Compound  Space group  System  Functional  Remark  Result
ordered PbS₀.₅Se₀.₅  #129  -  WC  doubtful: the gap is so narrow that the bands may be inverted  CBM effective mass 0.12 mₑ
WPt3  I4/mmm  -0.75% biaxial strain in the (001) plane  EAM (force field)  without LO-TO splitting  ω_max(Γ) 154 cm⁻¹
AlBN₂  #156  -  mBJ  -  harmonic average of the effective mass of holes over crystal directions 0.870 mₑ
InGe₂SbS₅  -  free-standing 2D crystal  PBE  doubtful  electron affinity 4.7 eV